| crystal | symmetry | theory | result |
|---|---|---|---|
| tetragonal Pd₁₂WV₂ | I4/m | DFT (r2SCAN) | crystallographic density D_x 11.83 g/cc; mean NN distance 2.703 angstrom; cell length a 6.207 angstrom; c-axis lattice parameter 11.38 angstrom; mean bond length at the V site for 12-fold coordination 2.732 angstrom; mean bond length at the W site for 12-fold coordination 2.736 angstrom |
| monoclinic Y₂Lu₂As₂SbBi | P2/m | DFT (r2SCAN) | crystallographic density D_x 7.839 g/cc; mean NN distance 2.945 angstrom; cell length a 7.291 angstrom; lattice parameter b 4.206 angstrom; c-axis lattice parameter 7.378 angstrom; lattice angle β of the conventional cell 109.2 deg |
| monoclinic Ga₅InPd₄ | Cm | DFT (r2SCAN) | crystallographic density D_x 8.766 g/cc; mean NN distance 2.572 angstrom; cell length a 12.90 angstrom; lattice parameter b 4.281 angstrom; c-axis lattice parameter 7.435 angstrom; lattice angle β of the conventional cell 124.9 deg |
| Cu2ZnSiTe2Se2 | P1 | hybrid DFT (HSE06) | crystallographic density D_x 5.471 g/cc; mean NN distance 2.415 angstrom; cell length a 7.016 angstrom; lattice parameter b 7.091 angstrom; c-axis lattice parameter 8.185 angstrom; mean bond length at the Te site for 4-fold coordination 2.582 angstrom |
| tetragonal SnSr₂BaO | P4/mmm | DFT (r2SCAN) | crystallographic density D_x 5.083 g/cc; mean NN distance 2.841 angstrom; cell length a 5.221 angstrom; mean bond length at the Sr site for 2-fold coordination 2.610 angstrom |
| Mo2O2Br3Cl5 | P1 | r²SCAN+rVV10 | crystallographic density D_x 3.670 g/cc; mean NN distance 2.138 angstrom; cell length a 6.324 angstrom; lattice parameter b 6.382 angstrom; c-axis lattice parameter 7.932 angstrom; mean nearest-neighbor distance d_NN(Br) 2.450 angstrom |
| Rb4O8I3Cl | Imm2 | hybrid DFT (HSE06) | crystallographic density D_x 4.154 g/cc; mean NN distance 2.082 angstrom; cell length a 6.556 angstrom; lattice parameter b 16.32 angstrom; c-axis lattice parameter 6.619 angstrom; mean bond length at the Cl site for 2-fold coordination 1.555 angstrom |
| triclinic Al₂In₂CaSrTe₅Se₃ | P1 | hybrid DFT (HSE06) | crystallographic density D_x 4.727 g/cc; mean NN distance 2.634 angstrom; cell length a 6.844 angstrom; lattice parameter b 8.039 angstrom; c-axis lattice parameter 8.212 angstrom; mean bond length at the Te site for 2-fold coordination 2.714 angstrom |
| Ag7In3 | C2/m | DFT (r2SCAN) | crystallographic density D_x 9.784 g/cc; mean NN distance 2.913 angstrom; cell length a 15.06 angstrom; lattice parameter b 4.258 angstrom; c-axis lattice parameter 5.946 angstrom; lattice angle β of the conventional cell 101.9 deg |
| orthorhombic NbTa₃S₈ | Immm | DFT (r2SCAN) | crystallographic density D_x 6.104 g/cc; mean NN distance 2.416 angstrom; cell length a 6.718 angstrom; lattice parameter b 8.493 angstrom; c-axis lattice parameter 8.507 angstrom; mean bond length at the Nb site for 6-fold coordination 2.460 angstrom |
| orthorhombic Ta₂MgSe₄ | Pnnm | DFT (r2SCAN) | crystallographic density D_x 8.135 g/cc; mean NN distance 2.601 angstrom; cell length a 6.032 angstrom; lattice parameter b 13.52 angstrom; c-axis lattice parameter 3.514 angstrom; mean bond length at the Se site for 4-fold coordination 2.626 angstrom |
| hexagonal Ag₃Cu | P6₃/mmc | DFT (r2SCAN) | crystallographic density D_x 10.07 g/cc; mean NN distance 2.790 angstrom; cell length a 5.669 angstrom; c-axis lattice parameter 4.590 angstrom; mean bond length at the Ag site for 12-fold coordination 2.829 angstrom; mean bond length at the Cu site for 12-fold coordination 2.818 angstrom |
| monoclinic CoMn₂S₅O | Cm | r²SCAN+rVV10 | crystallographic density D_x 3.792 g/cc; mean NN distance 2.142 angstrom; cell length a 14.64 angstrom; lattice parameter b 3.195 angstrom; c-axis lattice parameter 6.830 angstrom; lattice angle β of the conventional cell 108.8 deg |
| ScGa3Al2P6 | C222 | hybrid DFT (HSE06) | crystallographic density D_x 3.198 g/cc; mean NN distance 2.389 angstrom; cell length a 5.537 angstrom; lattice parameter b 16.70 angstrom; c-axis lattice parameter 5.549 angstrom; mean bond length at the Ga site for 4-fold coordination 2.378 angstrom |
| monoclinic Ba₂SbAs | Cm | DFT (r2SCAN) | crystallographic density D_x 5.274 g/cc; mean NN distance 3.014 angstrom; mean nearest-neighbor distance d_NN(Sb) 2.690 angstrom; mean nearest-neighbor distance d_NN(As) 2.690 angstrom |
| monoclinic Pb₂CN₂Br₂ | C2/m | DFT (r2SCAN) | crystallographic density D_x 6.214 g/cc; mean NN distance 2.120 angstrom; cell length a 9.885 angstrom; lattice parameter b 4.233 angstrom; c-axis lattice parameter 7.906 angstrom; lattice angle β of the conventional cell 97.03 deg |
| Ba3Al2Bi4 | C2/m | DFT (r2SCAN) | crystallographic density D_x 6.495 g/cc; mean NN distance 2.992 angstrom; cell length a 15.84 angstrom; lattice parameter b 4.708 angstrom; c-axis lattice parameter 10.64 angstrom; lattice angle β of the conventional cell 123.0 deg |
| monoclinic CdMn₃Mg₄S₄Te₄ | Cm | hybrid DFT (HSE06) | crystallographic density D_x 3.788 g/cc; mean NN distance 2.546 angstrom; cell length a 13.89 angstrom; lattice parameter b 8.632 angstrom; c-axis lattice parameter 10.15 angstrom; lattice angle β of the conventional cell 133.1 deg |
| orthorhombic Ni₃CoFe₄B₄ | Amm2 | DFT (PBEsol) | crystallographic density D_x 8.109 g/cc; mean NN distance 2.101 angstrom; cell length a 7.001 angstrom; lattice parameter b 4.171 angstrom; c-axis lattice parameter 7.036 angstrom; mean bond length at the Co site for 15-fold coordination 2.446 angstrom |
| orthorhombic Ga₉CdZn₂La₃ | F222 | DFT (r2SCAN) | crystallographic density D_x 7.019 g/cc; mean NN distance 2.681 angstrom; cell length a 6.201 angstrom; lattice parameter b 10.55 angstrom; c-axis lattice parameter 18.62 angstrom; mean bond length at the Zn site for 4-fold coordination 2.565 angstrom |
| Ge7Sb | R3m | DFT (r2SCAN) | crystallographic density D_x 6.362 g/cc; mean NN distance 2.721 angstrom; cell length a 7.766 angstrom; c-axis lattice parameter 9.449 angstrom; mean bond length at the Sb site for 3-fold coordination 2.736 angstrom; mean bond length at the Ge site for 3-fold coordination 2.722 angstrom |
| trigonal Ti₆Si₂CF₆ | P-31m | r²SCAN+D3(BJ) | crystallographic density D_x 3.769 g/cc; mean NN distance 2.120 angstrom; cell length a 5.903 angstrom; c-axis lattice parameter 6.852 angstrom; mean bond length at the C site for 6-fold coordination 2.068 angstrom; mean bond length at the Si site for 6-fold coordination 2.499 angstrom |
| cubic Fe₃Mn₅Nb₈ | Pm-3m | DFT (r2SCAN) | crystallographic density D_x 8.588 g/cc; mean NN distance 2.648 angstrom; cell length a 6.120 angstrom; mean bond length at the Mn site for 8-fold coordination 2.649 angstrom; mean bond length at the Fe site for 8-fold coordination 2.651 angstrom |
| PbGe5Se6 | P-62m | DFT (r2SCAN) | crystallographic density D_x 6.056 g/cc; mean NN distance 2.759 angstrom; cell length a 6.804 angstrom; c-axis lattice parameter 7.142 angstrom; mean bond length at the Pb site for 6-fold coordination 3.030 angstrom; mean bond length at the Ge site for 6-fold coordination 2.861 angstrom |